r2SCAN linear response gives La2Cu2O5 in Pbam, No. 55 a Curie-Weiss temperature from linear response of -203 K and a linear-response MFA antiferromagnetic transition temperature T_N of 429 K.